Calculated properties

DD-RSH-CAM gives Re on Al's site in AlSb (F-43m) a luminescence band width at 300 K for capture of a hole by the defect with charge -1 of 0.25 eV. rev-vdW-DF2 gives the band of the bend of OH bonded to Si (one mode per cell) at the reacting site before the step Mg-O-H* + Hf(NMe2)4 → Mg-O-Hf(NMe2)3* + HNMe2 (earlier: MgCp2 binds at O-H and loses Cp as CpH, then H2O replaces the grafted group's Cp with OH, releasing CpH) on SiO2(101) (α-cristobalite, 4.9 single silanols/nm²) (lateral cell size 1.6 nm²) (remark: such values missed their lab check in r2SCAN+rVV10; other bonds also changed, which the equation doesn't show) a harmonic frequency of 1041 cm-1. PBEsol gives an adsorbed Zn_3 cluster on the clean (001) surface of C54-type TiSi2 (energetically lowest form found, including reactive binding to the surface) (remark: the same calculation in r2SCAN+rVV10 missed its lab check; it reacts with the surface, and a lower structure may well be missing; the thin slab distorts; the surface is metastable, as it has a lower form) a formation energy per atom with respect to bulk metal of 0.20 eV and a cluster binding energy per atom with respect to atoms in vacuum (> 0 if bound) of 1.38 eV. HSE06 predicts that the Y(Zr)-Mg(Zr) associate in monoclinic ZrO2 (charge 0, spin 1/2, about C1 symmetry, nucleus: O with 1 O at 1.32 Å, 1 Zr at 2.28 Å and 1 Y at 2.40 Å, 1.32 Å from the atom with the most spin) (remark: the sign means little, as η is near 1) has a ¹⁷O quadrupole coupling constant of -14.5 MHz and a quadrupolar asymmetry parameter ηQ of 0.98. PBEsol on HSE06 geometries gives the Ca(Al)-Ca(Al) associate in wurtzite AlN (charge -1, spin 1/2, about Cs symmetry, nucleus: Ca with 4 N at 2.18 to 2.24 Å, part of the defect, 2.21 Å from the atom with the most spin) (remark: the isotropic part lacks core polarization) an isotropic ⁴³Ca hyperfine coupling a of 4.89 MHz and an anisotropic ⁴³Ca hyperfine constant b (A∥ = a + 2b) of -7.02 MHz. transition-state theory on PBEsol with r2SCAN+rVV10's prefactor predicts that an isolated Ag adatom at the B-type step (triangular microfacet) on Au(111) (remark: the same calculation in r2SCAN+rVV10 missed its lab check on barriers; the prefactor is assumed, and may be tenfold off) has a Γex per path for step descent at 25 °C of 250000 s⁻¹, a Γex per path for step descent at 100 °C of 5.6e+06 s⁻¹, a Γex per path for step descent at 250 °C of 1.9e+08 s⁻¹ and a Γex per path for step descent at 400 °C of 1.4e+09 s⁻¹. LDA predicts that an anti-aligned MgCl2-on-SnS2 bilayer under in-plane interlayer translation from the AbC AcB to the AbC BaC registry (site order bottom to top, uppercase = anion, coherently strained layers) (remark: not checked against measurements) has a theoretical interlayer shear strength, sliding out of AbC AcB stacking of 242 MPa. rev-vdW-DF2 predicts that an ordered monolayer of the phosphonic acid C12H24F3O3P (R-PO(OH)2 → RPO3H* + ½ H2, R = 12,12,12-trifluorododecyl) on clean Al(111) (1-molecule cell, 3.63 molecules/nm²) has a number of tail bonds in the gauche conformation of 0 per cell, a mean number of adsorbate–substrate bonds of 2 per molecule and an average O(molecule)–Al(surface) bond distance of 1.95 Å. DD-PBE0 on HSE06 geometries gives Rh(Al) in corundum (Al2O3) (charge -1, spin 1/2, about C1 symmetry, nucleus: O with 3 Al at 1.77 to 1.89 Å and 1 Rh at 2.16 Å, 2.16 Å from the atom with the most spin) an isotropic hyperfine parameter a for ¹⁷O of -77.3 MHz, an anisotropic ¹⁷O hyperfine coupling constant b (A∥ = a + 2b) of -13.6 MHz, a ¹⁷O quadrupole coupling constant of 2.19 MHz and a N↑ − N↓ in the atom's Voronoi cell of 0.079 electrons. HSE06 on r2SCAN geometries predicts that a Zn atom (neighbours O at 1.95, 2.01, 2.04 and 2.05 Å; nearest metal Zn at 2.78 Å; 2.26 Å from the defect) at an O vacancy with one H 2.7 Å away (charge 0; as H on metal; the missing O was bonded to 1 In and 2 Zn; the metals nearest to the vacant site are In at 1.7 Å, Zn at 2.2 Å, Zn at 2.5 Å, Zn at 2.6 Å and Zn at 3.1 Å) in indium zinc oxide (amorphous, 1 In per 5 Zn) (remark: a learned potential made the glass; this form is never the stable one in HSE06) has a s-orbital spin population in the atom's PAW sphere of -0.001 electrons, a p-projected spin density integrated over the atomic PAW sphere of -0.001 electrons and a l = 2 spin population in the atom's PAW augmentation sphere of 0.001 electrons. r2SCAN ΔSCF on r2SCAN+rVV10 geometries gives an O atom (bonded to 2 O) of intact adsorbed O3 on bare Si0.5Ge0.5(100), with buckled dimers (p(2×2)) (coverage 0.82 per nm²) (remark: one random arrangement of the alloy; at best metastable, as a reacted form is lower; less sure, as electrons probably drifted into a level that the hole pulls down) a BE(O 1s) relative to E_vac of the surface prior to adsorption (single-line experimental calibration) of 537.86 eV. PBEsol on r2SCAN geometries gives P substituting for Ta in amorphous Ru50Ta50 (unweighted average over sites) (remark: not checked against measurements; a learned potential made the glass; only 2 sites gave a value; sites were chosen for an easy hop of the host's atom) an Em (hop into adjacent Ta vacancy) of 0.40 eV.